[DD-RSH-CAM] bromellite (BeO), Sc_Be: distance from the Sc atom to its nearest neighbour, O (charge +1) = 1.90 Å, displacement of the Sc atom from the lattice site (charge +1) = 0.12 Å, distance from the Sc atom to its nearest neighbour, O (charge 0) = 1.95 Å, displacement of the Sc atom from the lattice site (charge 0) = 0.20 Å, distance from the Sc atom to its nearest neighbour, O (charge -2) = 1.99 Å, displacement of the Sc atom from the lattice site (charge -2) = 0.48 Å
[r2SCAN meta-GGA] rhombohedral LaAlO3 (space group R-3c), Sc on Al's site (remark: this charge state isn't settled): distance from the Sc atom to its nearest neighbour, O (charge +1) = 2.01 Å, displacement of the Sc atom from the lattice site (charge +1) = 0.01 Å